Within r2SCAN molecular dynamics, one impact of a neutral 25 eV Ar atom on chlorinated monoclinic HfO2(-111), with 2.3 terminal Cl and 6.9 bridging Cl per nm² (incident along the normal, aimed at a point 0.1 Å from the highest Hf atom, on a line that passes 0.10 Å from Hf at the top and 1.27 Å from O 1.5 Å below the top, slab at 0 K) (remark: not checked against measurements; one trajectory, not a mean) is found to have a number of ruptured substrate bonds in the final configuration of 0.00. Within r2SCAN molecular dynamics, one impact of a neutral 25 eV Cl atom on clean (110) surface of tungsten (incident along the normal, on a line that passes 0.87 Å from W at the top and 0.84 Å from W 2.1 Å below the top, slab at 0 K) (remark: not checked against measurements; one trajectory, not a mean) is found to have a number of ruptured substrate bonds in the final configuration of 0.00.